DFT results

| Compound | Space group | Theory | Average electron effective mass [m_e] |
|---|---|---|---|
| MgSbO2F | P2_1/m | LDA | 1.10 |